Computed values

compound & space group & system & functional & remark & result \\
\hline
the gas-phase dissociative electron attachment e⁻ + Sc(OH)(OEt)2 → Sc(OEt)2⁻ + OH & - & - & ωB97M-V//ωB97X-D3(BJ) & not checked against measurements & thermochemical threshold at 0 K 4.72 eV \\
vapor-phase ligand metathesis of MoF$_{5}$ with SiCl$_{4}$ giving MoClF$_{4}$ and SiCl$_{3}$F & - & - & transition-state theory with Eckart tunneling on PBE0-D3(BJ)//ωB97X-D3(BJ) & not checked against measurements & log10 k at 100 °C (high-pressure limit, k in cm³ molecule⁻¹ s⁻¹) -20.4; log10 k at 200 °C (high-pressure limit, k in cm³ molecule⁻¹ s⁻¹) -19.3; log10 k at 300 °C (high-pressure limit, k in cm³ molecule⁻¹ s⁻¹) -18.5; log10 k at 400 °C (high-pressure limit, k in cm³ molecule⁻¹ s⁻¹) -18.0 \\
surface reaction CH$_{3}$CH(CH$_{3}$)OH_ads → CH$_{3}$CH(CH$_{3}$)O_ads + H_ads on Mo(110) with 5.3 × 10¹⁴ cm⁻² of preadsorbed Br & - & 1.12 nm² of surface per periodic cell & optB88-vdW//rev-vdW-DF2 & the same calculation in rev-vdW-DF2 missed its lab check on clean surfaces' barriers; the layer rearranges into a higher form than its reference, and a lower one may exist & reaction barrier measured from the adsorbed reactant 0.52 eV \\
(1-102) face of alpha-phase Al$_{2}$O$_{3}$, hydroxylated to 4.1 terminally bound and 4.1 bridge-bonded OH per nm² & - & C atom (in C5H7O2; bonded to 3 H and C; one of 2 alike) of reacted acetylacetone (enol) (split into C5H7O2 (on Al) and H (on O)), 0.82 nm⁻² coverage & PBEsol ΔSCF on r2SCAN+rVV10 geometries & not checked against measurements; other products may be lower & ΔBE(C 1s) relative to the C bonded to 3 H and C in gaseous acacH, average of 2 such atoms -0.93 eV \\
CH$_{3}$O adsorbed on CH$_{2}$CHCH$_{2}$-precovered Ru(0001) with 2.9 CH$_{2}$CHCH$_{2}$ per nm² & - & 1.02 nm² of surface per periodic cell & rev-vdW-DF2 & - & closest O(ads)–Ru(surf) contact 2.14 Å; d_C–H of the adsorbed species 1.10 Å; d_C–O of the adsorbed species 1.43 Å \\
Nb & Im-3m & Cr on Nb's site at the 1/2⟨111⟩ edge dislocation, Burgers vector 1/2⟨111⟩, line along ⟨112⟩, glide plane (110), one defect per 8.0 Å of line & PBEsol & - & d$_{NN}$(Cr) in the bulk 2.75 Å; Löwdin charge of Cr in the bulk 0.34 e \\
pre-reactive complex for the protonolysis reaction Al(CH$_{3}$)(NH$_{2}$)Cl + NH$_{3}$ → Al(NH$_{2}$)$_{2}$Cl + CH$_{4}$ in the gas phase & - & 2S+1 = 1 & PW6B95-D3(BJ)//ωB97X-D3(BJ) & not checked against measurements & relative enthalpy at 298 K (vs. separated reactants) -101.1 kJ/mol \\
amorphous In2O3 & - & O atom (neighbours In at 2.09 Å (which has 5 O), In at 2.15 Å (5 O), In at 2.19 Å (5 O), In at 2.31 Å (6 O)), defect-free, quenched sample 7 & r2SCAN ΔSCF & not checked against measurements; a learned potential made the glass & O 1s core-level shift (CLS) from the mean O binding energy in the pristine film 0.07 eV \\
the gas-phase silylation Ni(tmeda)Cl2 + SiHCl3 → Ni(SiCl3)(tmeda)Cl + HCl & - & tmeda: tetramethylethylenediamine & ωB97X-D3(BJ) & a ground state's spin is unsure & newly formed Ni–Si bond distance in product 1 2.34 Å; Mayer bond order between the newly bonded Ni and Si atoms in the first product 0.89; first product's Hirshfeld charge on nickel 0.18 e \\
cyclo[CCHCHCHCH] adsorbed on Si-terminated NiSi2(111) precovered with 7.8 O per nm² & - & 1.15 nm² of surface per periodic cell & rev-vdW-DF2 & the surface itself rearranges; the layer rearranges into a lower form than its reference; an adsorbed state may be short-lived; the layer has a lower arrangement that the search missed; the search may have missed a lower arrangement of the layer; may include a further rebuilding of the surface & closest C(ads)–Si(surf) contact 1.90 Å; closest C(ads)–Ni(surf) contact 2.09 Å; longest carbon-carbon bond length in the adsorbate 1.54 Å; longest C-H bond length in the adsorbate 1.11 Å \\
C & Fd-3m & Be on C's site next to O on C's site, charge +1, spin 1/2, about Cs symmetry, nucleus: C with 3 C at 1.50 to 1.51 Å and 1 Be at 1.75 Å, with the most spin & r2SCAN on HSE06 geometries & - & Voronoi atomic spin population ρ 0.259 electrons \\
a single P adatom on Mg(0001) & - & - & RPBE & the same calculation in r2SCAN+rVV10 missed its lab check on barriers & adatom migration barrier for hopping in the most favourable direction 0.177 eV \\
one adsorbed Y atom on an Au(111) substrate & - & - & transition-state theory on RPBE with r2SCAN+rVV10's prefactor & the same calculation in r2SCAN+rVV10 missed its lab check on barriers; the prefactor is assumed, and may be tenfold off & exchange rate per path with a surface atom at 25 °C 3.4e+10 s⁻¹; exchange rate per path with a surface atom at 100 °C 8.2e+10 s⁻¹ \\
elementary step NiCl$_{2}$(ads) → NiCl(ads) + Cl(ads) on CH$_{3}$-precovered (7.6 nm⁻²) δ-Ni$_{2}$Si(100) with Ni termination, indexed in the b < a < c setting & - & 1.05 nm² of surface per periodic cell & harmonic transition-state theory on RPBE//rev-vdW-DF2 & the surface itself rearranges; the layer rearranges into a higher form than its reference, and a lower one may exist; the saddle has no imaginary mode on a rigid slab; the search may have missed a lower arrangement of the layer & common logarithm of the rate constant of the back reaction in s⁻¹ per site, at 300 °C and unit coverages 4.8 \\
amorphous indium-zinc oxide (1:5 In:Zn) & - & O atom (bonded to 1 In and 3 Zn; 3.95 Å from the defect) at an O vacancy holding two H (charge +2; as one H on metal and a hydroxyl; the missing O was bonded to 4 Zn; nearest metals Zn at 1.9 Å, Zn at 2.0 Å, Zn at 2.2 Å, Zn at 2.4 Å and Zn at 2.7 Å) & HSE06 on r2SCAN geometries & such values missed their lab check; a learned potential made the glass & C_Q(¹⁷O) 2.47 MHz \\
4H-SiC & P63mc & Ga on Si's site next to a vacancy of Si, on the hexagonal site of Si and the quasi-cubic site of Si, net spin 3 μB at charge -2 and 2 μB at charge -3 & DD-r2SCAN & the spin is unsure; the pair isn't bound at some charges; from an extrapolated curve; such barriers missed their lab check, and real ones can be far lower & ΔE$_{b}$ for electron capture, q = -2 (classical, from potential energy curves along the configuration coordinate) 0.09 eV \\
monoclinic (P21/c) HfO2 with Y on 9.38% of the cation sites and V on 9.38% of the cation sites & - & stress-free, one quasi-random Hf26Y3V3O64 cell & r2SCAN+rVV10 & not checked against measurements & average ion-clamped dielectric constant ε$_{∞}$ 4.88 \\
Ge (germanium) & - & S$_\text{Ge}$ center, charge state +2, free-carrier scattering neglected, defect concentration 1 × 10²⁰ cm⁻³ & PBEsol (partly with r2SCAN force constants) + T-matrix and Boltzmann transport & the same calculation in r2SCAN missed its lab check on dopants that give free carriers; from a small supercell, whose images affect the defect strongly; the host's gap nearly or wholly closes in this functional; the force constants are rough; sensitive to a small gap between the defect's levels & average phonon-defect scattering rate at 0.5 THz 0.031 ns⁻¹; average phonon-defect scattering rate at 1 THz 0.48 ns⁻¹; average phonon-defect scattering rate at 1.5 THz 2.9 ns⁻¹; average phonon-defect scattering rate at 2 THz 25 ns⁻¹; average phonon-defect scattering rate at 3 THz 21 ns⁻¹; average phonon-defect scattering rate at 4 THz 20 ns⁻¹ \\
antipolar Pbca-ZrO$_{2}$ with 6.25% of the host cations replaced by calcium and 3.12% of the oxygen sites left vacant to compensate & - & film constrained in plane to the (001) net of the polar phase, biaxially strained by +2%, own lowest-energy orientation, alloy modeled by one Zr$_{30}$Ca$_{2}$O$_{62}$ SQS & PBEsol & not checked against measurements; the polar phase is strongly distorted & film energy relative to the polar orthorhombic phase (Pca2_1) film -32.6 meV per formula unit \\
zinc-blende ZnS & F-43m & P on S's site, charge +3, atom: P with 2 S at 2.17 to 2.18 Å and 2 Zn at 2.35 to 2.47 Å, part of the defect & r2SCAN & - & net Bader charge on P in the ground state 0.18 e \\
H migration toward the Al-terminated (100) face of NiAl from below & - & 1.5 hydrogen atoms per square nanometer, reaching the best surface site from the best buried site no deeper than 2.15 Å & BEEF-vdW on rescaled rev-vdW-DF2 geometries & not checked against measurements & overall energy barrier without zero-point correction 0.08 eV \\
CH$_{3}$CHCH$_{2}$ adsorbed on Al/Cu-terminated η2-CuAl(001) (axes b < c < a) & - & - & optB88-vdW//rev-vdW-DF2 & the same calculation in rev-vdW-DF2 missed its lab check & surface binding energy of the adsorbate, E$_{b}$ (negative if bound) -1.39 eV; formation energy referenced to gas-phase CH$_{4}$ and H$_{2}$ 1.41 eV \\
gas-phase abstraction reaction of F atoms with SiH(CH$_{3}$)$_{3}$ to give SiH(CH$_{2}$)(CH$_{3}$)$_{2}$ and HF & - & - & ωB97X-D3(BJ) & - & new F–H bond length in the second product 0.93 Å; Mayer bond order between the newly bonded F and H atoms in the second product 0.97; F Hirshfeld charge (product 2) -0.22 e \\
C$_{2}$H$_{6}$ adsorption on GaN(0001) covered by NH$_{2}$ on 0.75 and NH$_{3}$ on 0.25 of the top Ga atoms & - & molecular adsorption, coverage 0.95 nm⁻² & ωB97M-V//r2SCAN+rVV10 & not checked against measurements; the slab has an unscreened polarization field & adsorption energy, negative when adsorption is favourable -0.22 eV \\